Calculated properties

PET-MAD-S 1.6 (machine-learned potential) gives TlVF8 in Amm2 a formation energy of -2.54 eV/atom. RPA@PBEsol gives TiFe2Cd in P4/mmm (remark: doubtful: it includes the strain energy of another functional's geometry) a formation energy of 0.02 eV/atom. DFT-LDA gives HgSnSe in #129 (remark: doubtful: it includes the strain energy of another functional's geometry) a formation energy of -0.27 eV/atom. rev-vdW-DF2 gives Sn3Hg3Se2Te4 in #8 a formation energy of -0.20 eV/atom. HSE06 hybrid DFT predicts that Ba4Cu2Au in #1 (P1-type ordering) (remark: doubtful: it includes the strain energy of another functional's geometry) has a formation energy of -0.16 eV/atom. HSE06 hybrid DFT predicts that CsFeI3 in #194 (FM ordering) has a formation energy of -1.15 eV/atom. MACE-MPA-0 (machine-learned potential) gives Au3PO4 in P-43m a formation energy of -0.70 eV/atom. DFT-LDA predicts that Hf4C3O in Cmmm (remark: doubtful: it includes the strain energy of another functional's geometry) has a formation energy of -1.56 eV/atom.